First-principles data

crystal & system & theory & remark & net spin on the atom (in its Voronoi cell) [electrons] \\
\hline
Si & Ge-Si pair (Ge_Si–Si_i), charge +1, spin 1/2, about Cs symmetry, nucleus: Ge with 4 Si at 2.39 to 2.43 Å, part of the defect, 3.09 Å from the atom with the most spin & DD-PBE0 on HSE06 geometries & this charge is never the stable one & 0.016 \\